Relaxed structures from a DFT study of Mg on Ga's site at the Ga core of the 30° Shockley partial in GaP (F-43m)

They can include metastable forms and reference structures, such as a clean host or a free molecule. Learned potentials proposed many of the starting structures, and made any amorphous part.

The defect in the dipole's cell (Ga287MgP288, net moment 1 μB), relaxed in r2SCAN:
576
Lattice="20.6184 -18.908 0.9328 19.5518 18.908 -0.8187 0 0 15.4207" pbc="T T T"
P 12.016 9.046 -0.35
Ga 27.619 9.832 -0.273
P 16.535 5.893 -0.176
Ga 25.438 6.675 -0.193
P 18.739 9.033 -0.157
P 25.411 9.031 -0.198
Ga 14.262 9.829 -0.226
P 14.284 12.189 -0.206
P 21.071 2.741 -0.064
Ga 16.599 3.539 -0.111
Ga 23.286 3.53 -0.089
P 23.223 5.887 -0.142
Ga 18.765 6.675 -0.143
Ga 20.965 9.816 -0.15
P 20.969 12.175 -0.117
Ga 16.523 12.974 -0.128
Ga 23.188 12.959 -0.143
P 23.214 15.318 -0.072
Ga 21.184 0.383 0.048
P 16.588 15.336 -0.043
Ga 18.826 16.127 -0.019
P 12.472 -0.441 0.141
Ga 14.627 0.398 0.053
Ga 25.824 -2.757 0.226
P 30.293 -3.49 0.317
Ga 12.493 -2.806 0.278
Ga 10.315 -6.056 0.452
Ga 30.37 -5.844 0.453
P 10.347 -3.742 0.457
P 8.069 -6.736 0.573
Ga 5.863 -2.789 0.689
Mg 32.637 -2.73 0.807
P 5.907 -0.412 0.824
Ga 3.757 0.423 0.929
P 39.639 -0.41 1.062
Ga 37.432 0.39 1.121
P 4.059 2.772 1.155
Ga 6.328 3.542 1.219
P 32.943 -0.294 1.272
P 6.385 5.904 1.317
Ga 33.197 3.628 1.439
P 33.207 5.973 1.478
Ga 8.64 6.663 1.498
Ga 10.897 9.873 1.549
P 9.214 -0.6 1.616
P 10.986 2.697 1.624
P 30.962 2.954 1.634
Ga 28.757 6.735 1.616
P 28.743 9.08 1.635
Ga 13.214 3.532 1.731
P 13.163 5.892 1.655
P 26.559 5.906 1.728
Ga 15.402 6.677 1.736
P 15.387 9.036 1.714
Ga 24.299 9.813 1.738
P 17.725 2.745 1.84
P 24.405 2.745 1.843
Ga 26.608 3.547 1.777
P 19.885 5.887 1.793
Ga 22.107 6.671 1.785
P 22.08 9.029 1.774
Ga 17.621 9.821 1.768
P 17.637 12.182 1.8
P 24.295 12.169 1.766
Ga 19.866 12.969 1.821
P 28.942 -0.387 1.941
Ga 24.54 0.387 1.943
Ga 19.948 3.53 1.851
P 19.921 15.331 1.901
Ga 22.145 16.129 1.883
P 15.651 -0.399 2.033
P 22.328 -0.405 1.976
Ga 11.305 0.376 1.994
Ga 17.863 0.391 1.991
Ga 30.996 0.678 2.025
P 18.011 -16.142 2.121
Ga 20.234 -15.345 2.089
P 20.231 -3.543 2.107
Ga 15.777 -2.757 2.133
Ga 22.455 -2.762 2.109
P 20.297 -12.983 2.165
Ga 15.873 -12.169 2.222
Ga 22.528 -12.198 2.175
P 15.87 -9.816 2.246
P 22.549 -9.835 2.202
Ga 24.785 -9.055 2.243
Ga 18.092 -9.039 2.203
P 18.067 -6.681 2.187
P 24.776 -6.691 2.218
Ga 20.291 -5.902 2.171
P 13.572 -3.559 2.222
P 26.955 -3.534 2.205
Ga 29.2 -2.749 2.215
Ga 13.612 -5.918 2.264
Ga 27.015 -5.901 2.281
Ga 9.19 -2.888 2.308
P 29.281 -9.865 2.387
Ga 11.418 -9.069 2.373
P 11.404 -6.72 2.4
P 31.538 -6.656 2.421
Ga 6.956 -5.959 2.513
P 6.976 -3.607 2.563
Ga 7.213 0.392 2.631
Ga 33.805 -5.9 2.661
P 33.904 -3.565 2.782
Ga 36.117 -2.795 2.855
P 2.733 -0.409 2.862
Ga 0.533 0.401 2.918
P 36.334 -0.418 3.039
Ga 34.169 0.442 3.124
P 7.499 2.71 3.134
P 34.27 2.808 3.342
Ga 32.1 6.733 3.427
Ga 9.779 3.446 3.476
P 9.775 5.835 3.457
P 12.017 9.043 3.505
Ga 29.856 3.717 3.563
P 29.858 6.035 3.55
Ga 12.013 6.666 3.557
Ga 14.265 9.816 3.636
Ga 27.63 9.838 3.58
P 14.351 2.742 3.701
P 27.713 2.771 3.708
Ga 16.589 3.528 3.748
P 16.53 5.886 3.68
P 23.229 5.891 3.711
Ga 18.762 6.671 3.713
Ga 25.443 6.685 3.661
P 18.742 9.031 3.697
P 25.417 9.041 3.656
Ga 20.969 9.818 3.705
P 14.288 12.174 3.661
P 20.982 12.18 3.736
Ga 16.524 12.967 3.734
Ga 23.205 12.969 3.711
Ga 27.8 0.398 3.844
P 21.075 2.743 3.787
Ga 23.287 3.532 3.764
P 16.609 15.329 3.837
P 23.26 15.334 3.78
P 19.005 -0.403 3.91
P 25.614 -0.406 3.91
Ga 14.475 0.393 3.931
Ga 21.211 0.387 3.893
Ga 18.833 16.126 3.852
P 21.333 -16.139 4.011
Ga 23.571 -15.341 4.022
Ga 19.113 -2.759 4.025
P 12.231 -0.416 4.039
Ga 16.93 -15.325 4.07
P 16.971 -12.966 4.136
P 23.641 -12.981 4.105
Ga 19.193 -12.186 4.101
P 19.202 -9.825 4.128
Ga 21.43 -9.046 4.126
P 21.41 -6.686 4.108
Ga 16.953 -5.904 4.116
Ga 23.643 -5.909 4.131
P 16.9 -3.547 4.056
P 23.579 -3.549 4.063
Ga 12.44 -2.769 4.137
Ga 25.807 -2.763 4.096
Ga 25.884 -12.2 4.167
P 25.916 -9.834 4.184
Ga 14.76 -9.045 4.186
P 14.737 -6.692 4.176
P 28.173 -6.669 4.236
P 30.45 -3.456 4.223
P 12.545 -9.835 4.27
Ga 28.161 -9.047 4.287
Ga 10.26 -5.898 4.316
Ga 30.421 -5.845 4.318
P 10.222 -3.507 4.327
P 8.061 -6.717 4.428
Ga 5.936 -2.789 4.538
Ga 32.76 -2.77 4.649
P 6.187 -0.422 4.634
Ga 3.939 0.396 4.751
P 39.582 -0.409 4.935
Ga 30.977 0.639 4.935
P 33.029 -0.407 5.023
Ga 37.383 0.401 4.997
P 4.09 2.759 5.001
Ga 6.347 3.532 5.059
P 6.395 5.898 5.161
Ga 33.202 3.637 5.286
P 33.205 5.977 5.341
Ga 8.645 6.663 5.345
P 30.987 2.906 5.434
Ga 10.899 9.86 5.407
P 10.944 2.672 5.504
P 13.151 5.874 5.515
Ga 28.748 6.748 5.5
P 28.74 9.088 5.499
Ga 13.194 3.507 5.596
Ga 26.594 3.553 5.629
P 19.887 5.886 5.646
P 26.552 5.912 5.585
Ga 15.397 6.661 5.594
Ga 22.109 6.669 5.638
P 15.389 9.021 5.571
P 22.08 9.026 5.628
Ga 17.624 9.812 5.623
Ga 24.298 9.808 5.594
P 24.291 12.163 5.627
P 17.731 2.743 5.691
P 24.394 2.747 5.701
Ga 19.952 3.529 5.704
P 17.645 12.173 5.654
Ga 19.874 12.965 5.673
Ga 22.161 16.134 5.728
P 15.672 -0.405 5.829
P 22.302 -0.407 5.845
P 29.025 -0.362 5.755
Ga 17.877 0.39 5.811
Ga 24.504 0.388 5.822
P 19.941 15.327 5.754
Ga 20.23 -15.34 5.95
P 18.004 -16.138 5.984
P 20.294 -12.979 6.022
Ga 22.525 -12.189 6.032
P 18.064 -6.683 6.048
Ga 20.288 -5.903 6.03
P 13.574 -3.564 6.044
P 20.225 -3.545 5.969
P 26.994 -3.523 6.048
Ga 15.778 -2.762 5.971
Ga 22.447 -2.764 5.97
Ga 11.176 0.366 6.045
Ga 15.874 -12.171 6.079
P 15.869 -9.817 6.107
P 22.551 -9.828 6.057
Ga 18.09 -9.04 6.062
Ga 24.789 -9.047 6.101
P 24.785 -6.683 6.072
Ga 13.616 -5.922 6.104
Ga 27.027 -5.892 6.138
Ga 29.245 -2.716 6.081
P 29.283 -9.865 6.24
Ga 11.417 -9.072 6.197
P 11.406 -6.725 6.192
P 31.534 -6.668 6.291
Ga 6.951 -5.97 6.38
Ga 9.159 -2.885 6.377
Ga 33.788 -5.91 6.505
P 6.953 -3.623 6.456
P 33.829 -3.54 6.618
Ga 36.093 -2.772 6.689
P 2.765 -0.402 6.653
Ga 0.56 0.403 6.726
Ga 7.083 0.41 6.685
P 36.245 -0.399 6.91
Ga 34.031 0.432 7.037
P 7.462 2.738 7.011
P 9.157 -0.594 7.064
P 34.233 2.793 7.197
Ga 9.757 3.466 7.345
P 9.767 5.847 7.314
Ga 32.087 6.739 7.289
Ga 29.878 3.605 7.411
P 29.871 5.96 7.393
Ga 12.012 6.666 7.414
P 12.017 9.043 7.362
Ga 27.618 9.833 7.441
P 16.539 5.886 7.534
Ga 25.436 6.676 7.522
P 25.41 9.032 7.514
Ga 14.264 9.82 7.481
P 14.289 12.186 7.502
P 14.374 2.74 7.554
P 21.068 2.741 7.646
P 27.702 2.774 7.553
Ga 16.601 3.533 7.6
Ga 23.283 3.531 7.625
P 23.221 5.888 7.569
Ga 18.768 6.671 7.568
P 18.744 9.028 7.553
Ga 20.97 9.812 7.561
P 20.974 12.171 7.593
Ga 16.531 12.968 7.58
Ga 23.192 12.958 7.567
P 23.222 15.317 7.64
P 25.655 -0.398 7.739
Ga 27.859 0.423 7.661
P 16.596 15.331 7.666
Ga 18.836 16.13 7.691
P 18.965 -0.401 7.773
Ga 14.628 0.397 7.763
Ga 21.18 0.384 7.757
P 21.343 -16.139 7.859
Ga 16.907 -15.342 7.929
Ga 23.581 -15.343 7.866
P 16.879 -3.543 7.913
P 23.593 -3.546 7.911
Ga 19.095 -2.758 7.881
Ga 25.827 -2.755 7.94
P 12.473 -0.441 7.851
P 16.961 -12.978 7.993
P 23.645 -12.983 7.952
Ga 19.185 -12.193 7.958
Ga 25.89 -12.21 8.016
P 19.201 -9.832 7.984
P 25.917 -9.841 8.038
Ga 14.747 -9.044 8.043
Ga 21.43 -9.048 7.982
P 14.721 -6.687 8.034
P 21.414 -6.688 7.962
Ga 16.94 -5.902 7.973
Ga 23.647 -5.906 7.984
Ga 12.493 -2.806 7.989
P 12.524 -9.816 8.127
Ga 28.161 -9.053 8.143
P 28.169 -6.674 8.094
P 30.426 -3.456 8.096
Ga 10.315 -6.056 8.163
Ga 30.412 -5.845 8.185
P 10.347 -3.742 8.168
P 8.069 -6.735 8.284
Ga 5.87 -2.789 8.4
Ga 32.699 -2.71 8.529
P 5.908 -0.412 8.534
Ga 3.759 0.424 8.64
P 39.629 -0.406 8.765
Ga 37.42 0.394 8.824
P 32.863 -0.359 8.936
P 4.06 2.772 8.866
Ga 6.329 3.542 8.929
P 6.385 5.904 9.028
Ga 33.164 3.608 9.16
P 33.199 5.957 9.192
Ga 8.64 6.661 9.208
P 9.215 -0.601 9.327
P 10.986 2.696 9.334
P 30.954 2.883 9.33
Ga 28.755 6.732 9.332
P 28.742 9.078 9.347
Ga 10.897 9.857 9.265
Ga 13.214 3.53 9.441
P 13.163 5.889 9.366
P 26.557 5.903 9.44
Ga 15.405 6.668 9.443
P 15.393 9.025 9.416
Ga 26.609 3.542 9.5
P 19.886 5.886 9.505
Ga 22.108 6.67 9.498
P 22.081 9.028 9.486
Ga 17.625 9.817 9.476
Ga 24.3 9.812 9.451
P 17.642 12.178 9.508
P 24.296 12.169 9.478
Ga 19.87 12.967 9.529
P 28.887 -0.398 9.611
P 17.726 2.744 9.553
P 24.403 2.745 9.555
Ga 19.949 3.529 9.564
P 19.929 15.328 9.606
Ga 22.151 16.129 9.591
P 15.652 -0.399 9.744
P 22.318 -0.406 9.686
Ga 11.306 0.375 9.705
Ga 17.865 0.39 9.704
Ga 24.528 0.387 9.657
P 18.007 -16.144 9.832
Ga 20.232 -15.346 9.8
P 20.224 -3.546 9.813
Ga 15.776 -2.757 9.844
Ga 22.446 -2.764 9.813
P 20.295 -12.985 9.875
Ga 15.864 -12.18 9.935
Ga 22.526 -12.199 9.885
P 22.548 -9.837 9.912
Ga 18.087 -9.044 9.913
P 18.063 -6.686 9.897
P 24.775 -6.693 9.927
Ga 20.287 -5.905 9.88
P 13.572 -3.559 9.933
P 26.968 -3.541 9.905
P 15.866 -9.824 9.957
Ga 24.785 -9.056 9.954
Ga 13.611 -5.918 9.975
Ga 27.014 -5.903 9.996
Ga 9.192 -2.888 10.02
Ga 29.207 -2.725 9.954
Ga 30.941 0.622 9.957
P 29.28 -9.867 10.099
Ga 11.416 -9.068 10.086
P 11.403 -6.72 10.112
P 31.535 -6.672 10.147
Ga 6.957 -5.958 10.225
P 6.978 -3.607 10.275
Ga 7.213 0.391 10.342
Ga 33.791 -5.918 10.354
P 33.839 -3.554 10.422
Ga 36.105 -2.786 10.536
P 2.728 -0.409 10.569
Ga 0.526 0.401 10.625
P 36.332 -0.422 10.739
Ga 34.139 0.356 10.845
P 7.499 2.709 10.844
P 34.247 2.752 11.04
Ga 32.095 6.729 11.138
Ga 9.779 3.444 11.187
P 9.774 5.832 11.167
P 12.016 9.036 11.218
Ga 29.885 3.692 11.272
P 29.859 6.017 11.256
Ga 12.013 6.661 11.268
Ga 14.265 9.807 11.328
Ga 27.631 9.837 11.291
P 14.291 12.161 11.344
P 14.351 2.742 11.412
P 27.726 2.754 11.415
P 16.529 5.886 11.391
P 23.23 5.889 11.424
Ga 18.761 6.671 11.424
Ga 25.445 6.682 11.373
P 18.741 9.031 11.408
P 25.417 9.04 11.368
Ga 20.969 9.818 11.416
P 20.981 12.18 11.447
Ga 16.523 12.966 11.437
Ga 23.204 12.97 11.421
P 21.077 2.742 11.501
Ga 16.589 3.528 11.46
Ga 23.29 3.53 11.479
P 16.596 15.327 11.521
P 23.259 15.335 11.491
Ga 18.824 16.124 11.544
P 19.007 -0.403 11.624
P 25.602 -0.41 11.618
Ga 14.476 0.393 11.642
Ga 21.215 0.386 11.609
Ga 27.799 0.37 11.555
P 21.331 -16.14 11.721
Ga 23.57 -15.343 11.732
Ga 19.113 -2.76 11.736
P 12.232 -0.416 11.75
Ga 16.903 -15.35 11.779
P 16.96 -12.984 11.845
P 23.639 -12.983 11.815
Ga 19.182 -12.197 11.811
P 19.196 -9.834 11.838
Ga 21.424 -9.052 11.835
P 21.404 -6.692 11.816
Ga 16.953 -5.905 11.827
Ga 23.635 -5.915 11.838
P 23.565 -3.556 11.76
P 16.9 -3.548 11.767
Ga 12.44 -2.769 11.848
Ga 25.788 -2.766 11.787
Ga 25.883 -12.202 11.878
P 25.914 -9.836 11.895
Ga 14.758 -9.048 11.896
P 14.737 -6.694 11.886
P 28.169 -6.673 11.947
P 30.435 -3.449 11.944
P 12.544 -9.838 11.979
Ga 28.159 -9.05 12
Ga 10.259 -5.897 12.027
Ga 30.415 -5.838 12.04
P 10.222 -3.507 12.039
P 8.061 -6.717 12.139
Ga 5.936 -2.789 12.249
P 6.184 -0.422 12.343
Ga 32.752 -2.766 12.371
Ga 3.935 0.395 12.46
Ga 31.011 0.604 12.452
P 39.578 -0.412 12.641
Ga 37.376 0.392 12.717
P 4.088 2.757 12.711
P 33.061 -0.427 12.795
Ga 6.345 3.53 12.769
P 6.393 5.895 12.871
Ga 33.187 3.618 12.985
P 33.206 5.965 13.043
P 30.993 2.86 13.146
Ga 8.643 6.66 13.055
Ga 10.894 9.863 13.116
P 10.943 2.673 13.214
P 13.151 5.875 13.226
Ga 28.753 6.742 13.203
P 28.742 9.084 13.208
Ga 13.194 3.508 13.307
Ga 26.608 3.543 13.329
P 26.557 5.905 13.295
Ga 15.394 6.667 13.303
Ga 22.109 6.67 13.349
P 15.383 9.028 13.277
P 22.078 9.027 13.34
Ga 17.619 9.817 13.332
Ga 24.297 9.808 13.305
P 24.289 12.164 13.338
P 29.059 -0.361 13.449
P 17.73 2.745 13.403
P 24.403 2.744 13.413
Ga 19.952 3.53 13.415
P 19.887 5.887 13.358
P 17.638 12.178 13.363
Ga 19.867 12.968 13.381
Ga 22.151 16.134 13.435
P 15.673 -0.404 13.541
Ga 17.878 0.391 13.524
Ga 24.519 0.385 13.54
P 19.927 15.33 13.456
P 22.312 -0.407 13.562
P 17.998 -16.144 13.691
Ga 20.223 -15.345 13.658
P 20.29 -12.983 13.731
Ga 22.52 -12.194 13.741
Ga 20.288 -5.904 13.74
P 20.227 -3.546 13.678
P 26.943 -3.534 13.732
Ga 15.78 -2.761 13.683
Ga 22.45 -2.765 13.678
Ga 15.87 -12.176 13.787
P 15.868 -9.82 13.816
P 22.545 -9.834 13.766
Ga 24.782 -9.054 13.81
Ga 18.089 -9.042 13.771
P 18.064 -6.684 13.758
P 24.773 -6.691 13.78
Ga 13.616 -5.922 13.814
Ga 27.011 -5.899 13.845
P 13.576 -3.564 13.755
Ga 29.171 -2.718 13.778
Ga 11.175 0.366 13.755
Ga 11.418 -9.073 13.906
P 11.407 -6.725 13.902
P 29.279 -9.871 13.951
P 31.533 -6.672 14.001
Ga 6.949 -5.97 14.091
Ga 9.158 -2.885 14.088
Ga 33.802 -5.925 14.189
P 6.951 -3.623 14.168
P 33.861 -3.604 14.249
Ga 36.076 -2.793 14.382
P 2.762 -0.402 14.362
Ga 0.555 0.399 14.436
Ga 7.081 0.41 14.395
P 36.266 -0.414 14.635
P 7.461 2.738 14.721
P 9.155 -0.594 14.773
Ga 34.07 0.445 14.762
P 34.248 2.809 14.895
P 9.766 5.847 15.025
Ga 32.093 6.738 14.989
Ga 9.756 3.466 15.056
Ga 29.89 3.608 15.087
P 29.876 5.963 15.101
Ga 12.01 6.671 15.124
P 14.374 2.742 15.265
P 27.716 2.774 15.264
Ga 27.908 0.423 15.353
P 18.968 -0.4 15.485
P 25.69 -0.396 15.459
P 21.338 -16.142 15.567
Ga 16.915 -15.332 15.637
Ga 23.576 -15.348 15.576
P 16.883 -3.542 15.624
P 23.591 -3.544 15.623
Ga 19.101 -2.757 15.592
P 16.967 -12.971 15.702
P 23.639 -12.988 15.662
Ga 19.189 -12.189 15.668
Ga 25.883 -12.218 15.726
P 25.906 -9.853 15.747
P 19.203 -9.828 15.694
Ga 21.43 -9.046 15.692
P 14.723 -6.685 15.744
P 21.415 -6.686 15.673
Ga 16.943 -5.9 15.683
Ga 23.646 -5.906 15.694
P 12.527 -9.815 15.835
Ga 14.749 -9.042 15.751
P 28.144 -6.7 15.799
Ga 28.146 -9.068 15.852
